With HSE06-D3(BJ)//r2SCAN+rVV10, we obtain for the reaction O-H* + O-Si(SiCl3)Cl2* → (O)2Si(SiCl3)Cl* + HCl (later ligand exchange; following O-H* + Si2Cl6 → O-Si(SiCl3)Cl2* + HCl; the grafted Si is bonded to one OH of the surface; SiCl3 = trichlorosilyl) on hydroxylated monoclinic HfO₂ (1̄11) with terminal and bridging OH densities of 2.3 and 2.3 nm⁻² respectively (1.31 nm² cell) (remark: a surface group had already gained or lost an atom, unlike in the equation; the saddle covers only part of the step; the starting fragment isn't quite the equation's) a calculated energy gap of the thin slab including surface states at the reaction's saddle point of 5.27 eV.

Calculations on SiH₃CH₃ on Ni/Si-terminated NiSi(111) with 1.7 preadsorbed CH₂CHCH₂ per nm² (1.16 nm² cell) with rev-vdW-DF2 yield a q_ads (Bader) of -0.02 e, an adsorption-induced work function shift Δφ of -0.20 eV and an upper end of the adsorbate's harmonic vibrational spectrum of 3019 1/cm.

With r2SCAN+rVV10, we obtain for zinc blende AlN with As on 2.08% of the anion sites (stress-free, Al48N47As cell) a Q_Bader(Al), mean of 2.49 e, a Q_Bader(N), mean of -2.49 e and a Q_Bader(As), mean of -2.29 e.

Calculations on a defect pair of substitutional aluminum on the silicon site and substitutional boron on the silicon site in 3C-silicon carbide [F4̄3m, #216] (3C polytype, charge -1, spin 1/2, about Cs symmetry, nucleus: C with 3 Si at 1.85 to 1.87 Å and 1 Al at 1.98 Å, 3.39 Å from the atom with the most spin) with r2SCAN on HSE06 geometries (remark: in a test radical the isotropic part was over 25% off the all-electron value) yield an isotropic ¹³C hyperfine coupling constant of 6.08 MHz and a ¹³C anisotropic hyperfine parameter b (A∥ = a + 2b) of 3.54 MHz.

Calculations on an H atom (neighbours Ga at 1.61 Å (which has 3 O); nearest O at 2.77 and 2.77 Å) at an O vacancy holding one H (charge 0; as H on metal; the missing O was bonded to 2 In and 1 Ga; nearest metals Ga at 1.9 Å, In at 2.3 Å, In at 2.4 Å, In at 2.9 Å and Ga at 3.2 Å) in amorphous InGaZnO₄ with a low mass density of 5.24 g cm⁻³ with r²SCAN (remark: not checked against measurements; a learned potential made the glass; this form is never the stable one in HSE06) yield a ¹H Fermi contact hyperfine coupling of 40.6 MHz, a ¹H HFCC (smallest-magnitude principal component) of 36.8 MHz, a principal value of A(¹H) with the second-largest magnitude of 38.0 MHz and a principal value of A(¹H) with the largest magnitude of 46.8 MHz.

Calculations on an O atom (bonded to 3 Hf at 2.03 to 2.28 Å; 2.4 Å from the defect's centre; 2.8 Å into the amorphous HfO2 from the interface) at an O vacancy (charge 0; 2.7 Å into the amorphous HfO2 from the interface) in a stack of HfO₂/Si(001) interface with r2SCAN ΔSCF on HSE06 geometries (remark: atoms' shifts narrowly missed their lab check; one small model of the interface) yield an O 1s BE shift (reference: mean peak position inside the amorphous HfO₂, defect absent) of -0.50 eV.

With a mean-field microkinetic model on r2SCAN+rVV10//rev-vdW-DF2 (worse than guessing on published processes), we obtain for ruthenium thermal ALD on the Ru(101̄5) surface by alternating Ru(CHD)(CO)₃ and O₃ pulses (doses: 10 Pa for 2 s then 100 Pa for 10 s, with 5 s purges, chd: 1,3-cyclohexadiene) (remark: this model missed its lab check; every site acts as a step edge in the model; the precursor already loosens a ligand as it lands; the model has no sink for the precursor's carbon, so any that stays limits growth; saturation is unsure, as dense layers rebuild the surface; unlimited, CVD-like growth from an endless supply of gas) a net Ru atom uptake per ALD cycle at 200 °C of 48 atoms/nm².

Calculations on an O atom (bonded to 2 In and 1 Ga; 2.62 Å from the defect) at interstitial H (charge -1; as a hydroxyl; nearest metals In at 2.6 Å, In at 2.6 Å, Ga at 2.7 Å, In at 2.7 Å and Ga at 3.0 Å) in amorphous In-Ga-Zn oxide (In:Ga:Zn = 3:2:1) with r²SCAN (remark: such values missed their lab check; a learned potential made the glass; it may ionize in a larger cell; metals trap two of the electrons, and in HSE06 such forms are almost never as stable as charge +1) yield a ¹⁷O quadrupole coupling C_Q (eQV_zz/h) of 5.72 MHz and an EFG asymmetry parameter η of 0.26.

Calculations on the reaction AlHCl* → AlH* + Cl* on Al-terminated Ni2Al3(10-11) with RPBE//rev-vdW-DF2 yield a forward barrier Ea,fwd, referenced to the adsorbed reactant of 0.39 eV.

Calculations on gaseous Ni(PF3)2 (name: bis(trifluorophosphine)nickel) with B2GP-PLYP-D3(BJ)//ωB97X-D3(BJ) (remark: not checked against measurements; the double hybrid and the other functionals disagree; spin-contaminated; this method's vertical and adiabatic electronic energies are in an impossible order, so at least one is poor) yield an adiabatic electron affinity (AEA) of -0.36 eV.

With r²SCAN, we obtain for a Ga vacancy near the interface of pseudomorphic Al0.25Ga0.75N on GaN(0001) (1.6 Å into the Al0.25Ga0.75N from interface 1, the Ga face, (0001), of GaN against Al0.25Ga0.75N, at a site bonded to 4 N) (remark: one site in one model; shallow levels aren't counted; the defect moves or rebonds away from this site) a lowest-energy charge state with the Fermi level at the GaN valence band edge of 3 e and a stable charge state at the CBM of GaN of -3 e.

Calculations on the band of the symmetric Si-C stretch of CH3 bonded to Si (one mode per cell) at the reacting site after the step SiMe3(NMe2) → SiMe3* + NMe2* on bare Rh(111) (1.0 nm² cell) with rev-vdW-DF2 (remark: not checked against measurements; the product may have lower forms) yield an out-of-plane IR intensity per cell of 6.0 km/mol.